First-principles data

Task: estimate the DFT-LDA result for a P-for-Se substitution (site 2 of 2) in Y₅SbSe₄ [C2/m, No. 12] (1-in-20 replacement).
Answer: density of states within about 0.4 eV of the Fermi energy 0.467 states/eV per atom

Q: What does HSE06 hybrid DFT give for Ge₆SSeTe₄ [P1, No. 1]?
A: The calculated largest gap near EF is 0.612 eV and the calculated energy gap between occupied and unoccupied states is 0.612 eV.

Task: estimate the r2SCAN meta-GGA result for Sb substituting for As in Sc2PAs [P4/mmm] (1 in 8).
Answer: unit-cell edge length a 3.838 Å, lattice parameter c 5.427 Å, ⟨dNN⟩ (dopant site, 6-fold coordination) 2.796 Å and lattice volume change on a per-atom basis 1.579 %

Task: estimate the HSE06 hybrid DFT result for the (110) surface of CV2 [Pbcn] (3.5 Å film) (remark: doubtful: it includes the strain energy of another functional's geometry).
Answer: surface formation energy 2.87 J/m²

Q: What does DFT-LDA give for the (110) surface plane of perite (PbBiO₂Cl) (film 5.1 angstroms in thickness)?
A: The surface formation energy is 0.53 J/m².

Task: estimate the rVV10 result for InHS [P1̄, No. 2].
Answer: unit-cell edge length a 3.939 Å, cell length b 3.941 Å and lattice parameter c 10.07 Å

Q: What does MACE-MPA-0 (machine-learned potential) give for TaTi₅Fe₂ [P4̄m2, No. 115] (remark: doubtful: the cell and its end members may not have kept one structure)?
A: The ΔE_mix vs. Pm3̄n Ta₃Fe and Pm3̄n Ti₃Fe is -0.130 meV per atom.

Q: What does MACE-MPA-0 (machine-learned potential) give for YLu₃S₃O₄ [Amm2, No. 38]?
A: The mean atomic volume is 16.3 Å³ per atom.

Q: What does HISS+SOC give for a sheet of Ta3TeI7 [P63mc] (1 layer)?
A: The electron effective mass m* is 1.51 m_0.

Q: What does PET-MAD-S 1.6 (machine-learned potential) give for Ra₂GeO₄ [I4/mmm, No. 139] (remark: without LO-TO splitting)?
A: The highest optical phonon frequency at Γ is 465 cm⁻¹.

Task: estimate the MS1 result for the Al₂MoO₆(100) surface [P4₂/mnm, No. 136] (film 6.7 angstroms in thickness).
Answer: EA 6.33 eV

Q: What does DFT (PBEsol) give for an Au-for-Pt substitution (next to 2 Co and 10 Pt) in CoPt₅ [P6̄2m, No. 189] (1-in-30 replacement)?
A: The density of states within about 0.4 eV of the Fermi energy is 1.412 states/eV per atom, the degree of spin polarisation around EF is -33.62 % and the largest atomic spin magnetic moment is 2.130 Bohr magnetons.

Task: estimate the DFT (PBEsol) result for Ag₂V₃S₆Se [P6̄2m, No. 189] (remark: without LO-TO splitting).
Answer: highest optical phonon frequency at Γ 506 cm⁻¹

Task: estimate the r2SCAN+SOC result for Sn₃GeSi₁₀ [Cm, No. 8].
Answer: density of states within about 0.4 eV of the Fermi energy 0.077 states/eV per atom

Q: What does r2SCAN meta-GGA give for ordered EuMg₂Si₀.₅Ge₁.₅ [Amm2, No. 38]?
A: The net magnetic moment μ is 1.43 μB per atom.

Task: estimate the DFT (PBEsol) result for TaNbO5 [Cm].
Answer: bulk elastic modulus 64 GPa